Computed values

Q: What does PBEsol on HSE06 geometries give for Mg on the B site (Mg_B) in c-boron nitride (charge 0, spin 1/2, about C3v symmetry, nucleus: B with 4 N at 1.50 to 1.59 Å, 3.23 Å from the atom with the most spin, mean of 6 alike) (remark: the sign means little, as η is near 1)?
A: The nuclear quadrupole coupling constant of ¹¹B is -0.56 MHz.